Simulation summary

monoclinic Ti3ZrSi4O16 in C2, no. 5 | DFT-r2SCAN | average distance from Zr to its 8 nearest neighbors 2.179 Å | average distance from Ti to its 8 nearest neighbors 2.115 Å
Zr3TiSi4O16 in C2 | DFT-r2SCAN | average distance from Zr to its 8 nearest neighbors 2.200 Å | average distance from Ti to its 8 nearest neighbors 2.140 Å